## ZrHfO<sub>4</sub> in Cmmm, Ca substituting for Hf (Ca<sub>Hf</sub>)
r²SCAN results
Bader charge of the Ca atom in charge state -2: 1.59 e

## CaF<sub>2</sub>(111), top Ca atom (originally bonded to 7 F) carrying 1 TMEDA (TMEDA = tetramethylethylenediamine), 1.52 nm² surface cell
r2SCAN+rVV10 results
QTAIM charge of the Ca atom: 1.69 e
combined Bader charge of the ligands: 0.04 e
outward displacement Δz of the calcium atom: 0.12 Å
minimum Ca-surface bond length: 2.32 Å
number of surface bonds retained by the Ca atom: 7